Simulation summary

r2SCAN predicts that Au(Pt) in FePtPdNi5 (Amm2) (1 out of 4) (remark: doubtful: the average over energy may be far from the value at the Fermi level itself, and can even change the other way) has a spin polarisation near the Fermi level of -67.11 %.
r2SCAN predicts that neutral v(Co) in tetragonal Sr2CoOsO6 (supercell of 40 atoms) (remark: doubtful) has a spin polarisation near the Fermi level of 27.15 % and a net spin moment of the cell of 15.96 μB.
PBEsol gives FePt2 (11-20) (P63/mmc) (8.6 Å thin film) (remark: doubtful) a spin polarisation near the Fermi level of -49.07 %.
LDA gives Ge(As) in BaMn2PAs (I4mm) (1 out of 5) a spin polarisation near the Fermi level of -24.97 %, a net spin moment of the cell of 17.48 μB and a largest spin moment on one atom of 1.888 μB.
PBEsol gives TbNi2P2 (100) (I4/mmm) (7.7 Å thin film) a spin polarisation near the Fermi level of -73.16 % and a largest spin moment on one atom of 5.888 μB.
rMS-RPBEl gives a film with its surfaces parallel to the (11-20) planes of VO (slab thickness of about 9 Å) (remark: doubtful) a spin polarisation near the Fermi level of 1.51 % and a largest spin moment on one atom of 1.962 μB.
PBEsol gives Ti3CrMn4 (P4/mmm) a spin polarisation near the Fermi level of -13.83 % and a largest spin moment on one atom of 0.386 μB.
PBEsol predicts that VAu8 (110) (I4/mmm) (6.2 Å thin film) (remark: not the ground state; doubtful) has a spin polarisation near the Fermi level of 47.67 %.